Crystal & Space group & Functional & Remark & Result \\
\hline
Sn3GeO8 & Cmmm & PBE & - & energy relative to the Immm order -4.167 meV/atom \\
MnFe2Ni3 & P4/mmm & MEAM (force field) & without LO-TO splitting & top optical phonon 267 cm⁻¹ \\